{"formula": "SiOCH model surface of methylated a-SiO₂ (2.8 Si-CH₃/nm², 1.4 OH/nm²)", "case": "reaction O-H* + Ru(EtCp)2 → O-Ru(EtCp)* + EtCpH (Ru(EtCp)2 = bis(ethylcyclopentadienyl)ruthenium) at a full inhibitor layer of (dimethylamino)dimethyl(3,3,3-trifluoropropyl)silane (bound by SiMe2(C2H4CF3)(NMe2) + H* → SiC5H10F3* + C2H7N; 0.7 per nm²), 1.45 nm² of surface per supercell", "xc": "ωB97M-V//r2SCAN+rVV10", "remark": "not checked against measurements; includes a rearrangement of the surface; one patch of a glass that a learned potential made; the slab may have a lower form", "energy of the adsorbed products relative to the separated reactants [eV]": 1.13, "net reaction energy with reactants and products at infinite separation [eV]": 2.49}
{"formula": "Ti(CH₃)I₃* → TiI₃* + CH₃* on Al-terminated Al₃Ti(110)", "xc": "rev-vdW-DF2", "TS Ti···C distance (bond cleavage) [Å]": 3.88, "ν_imag of the transition state (magnitude, slab frozen) [cm-1]": 10, "q_Bader(ads) at the TS [e]": -1.52, "ZPE difference between transition state and initial state [eV]": -0.04}
{"formula": "IrAl₃", "sg": "No. 194", "case": "nitrogen interstitial (Nᵢ)", "xc": "r2SCAN + defect scattering theory", "remark": "not checked against measurements; the lattice has imaginary phonons in one or more functionals; may not be converged with the cell's size", "direction-averaged residual resistivity per atomic percent in the dilute limit [μΩ cm per at.%]": 35.1, "specific residual resistivity along the a axis (dilute limit) [μΩ cm per at.%]": 32.7, "specific residual resistivity along the c axis (dilute limit) [μΩ cm per at.%]": 39.9}
{"formula": "Al", "sg": "Fm-3m", "case": "free-standing 0.8 nm thick (100) film, 4 atomic layers", "xc": "DFT-r2SCAN", "remark": "this method missed its lab check on elements' work functions", "electron work function [eV]": 4.39}
{"formula": "amorphous In-Ga-Zn oxide (In:Ga:Zn = 5:1:6)", "case": "O atom (bonded to 2 In and 2 Zn; 2.27 Å from the defect) at interstitial H (charge +1; as a hydroxyl; nearest metals Zn at 2.3 Å, In at 2.4 Å, In at 2.5 Å, Zn at 2.6 Å and In at 3.0 Å)", "xc": "LAK on r2SCAN geometries", "remark": "such values missed their lab check; a learned potential made the glass", "nuclear quadrupole coupling constant C_Q of ¹⁷O [MHz]": 0.97}
{"formula": "SiCl₂F₂(ads) on Si-terminated TiSi₂(111), C54 phase", "xc": "detailed balance with unit sticking on optB88-vdW//rev-vdW-DF2", "remark": "the same calculation in rev-vdW-DF2 missed its lab check on binding energies", "log10 of the rate constant for desorption in s⁻¹ at 200 °C": 12.3, "log10 of the rate constant for desorption in s⁻¹ at 300 °C": 12.8, "log10 of the rate constant for desorption in s⁻¹ at 400 °C": 13.2}
{"formula": "pre-reaction complex of the gas-phase ligand exchange TiBr₄ + SiH₃N(CH₃)₂ → Ti(N(CH₃)₂)Br₃ + SiH₃Br", "case": "spin singlet", "xc": "PW6B95-D3(BJ)//ωB97X-D3(BJ)", "remark": "not checked against measurements", "enthalpy relative to the separated reactants at 298 K [kJ/mol]": -40.9}
{"formula": "amorphous InGaZnO4 of low density (5.53 g/cm³)", "case": "H atom (neighbours Ga at 1.63 Å (which has 3 O), Zn at 1.77 Å (4 O); nearest O at 2.59 and 2.61 Å) at an O vacancy holding one H (charge +1; as H on metal; the missing O was bonded to 1 In, 1 Ga and 1 Zn; nearest metals Ga at 1.7 Å, Zn at 2.0 Å, In at 2.3 Å, Ga at 2.8 Å and Ga at 3.3 Å)", "xc": "HSE06 on r2SCAN geometries", "remark": "such values missed their lab check, which had only other elements; a learned potential made the glass; includes a lasting rearrangement of the glass", "²H QCC (C_Q) [MHz]": 0.071, "asymmetry parameter of the nuclear quadrupole interaction": 0.33}
{"formula": "clean W(110)", "case": "WCl5 adsorbed on a full inhibitor layer of acetic acid (bound by AcOH → C2H3O2* + ½ H2; 7.4 per nm²), cell footprint 1.48 nm², gas pressure set to 10 Pa", "xc": "transition-state theory on rev-vdW-DF2//r2SCAN+rVV10", "remark": "not checked against measurements; the adsorbed precursor is ionized, so this holds only at about one per cell; with estimated vibrations", "log10 of the equilibrium fractional coverage by the intact molecule at 400 °C, ignoring reactions": -5.7}
{"formula": "H-passivated GaN(0001) (2×2) surface with N adatoms", "case": "reaction H* + H* → H2(g) (recombinative desorption) at an adatom and the nearest rest atom (N-H and Ga-H), slab model with a 1.05 nm² lateral cell", "xc": "RPBE//r2SCAN+rVV10", "remark": "not checked against measurements", "overall reaction energy, products separated [eV]": 2.55, "reaction energy with products still adsorbed [eV]": 2.57, "desorption energy of the gaseous product [eV]": -0.02}
{"formula": "formation of the ZrH⁺/H⁻ ion pair in electron collisions with free ZrH₂ molecules", "xc": "PBE0-D3(BJ)//ωB97X-D3(BJ)", "remark": "not checked against measurements", "0 K thermochemical threshold energy [eV]": 8.94}
{"formula": "amorphous HfO₂ surface with an OH density of 6.7 nm⁻²", "case": "reaction O-H* + HfCp2Cl2 → O-Hf(C5H5)Cl2* + CpH (HfCp2Cl2 = dichlorobis(cyclopentadienyl)hafnium) at a full inhibitor layer of aniline (bound by aniline + OH* → C6H6N* + H2O; 4.2 per nm²), cell footprint 1.19 nm², gas pressure set to 10 Pa", "xc": "transition-state theory on optB88-vdW//r2SCAN+rVV10", "remark": "not checked against measurements; from a constrained structure, not a true saddle; one patch of a glass that a learned potential made; with estimated vibrations", "log10 of the first-order rate constant for reaction of the adsorbed species, in s⁻¹, at 250 °C": -42.5}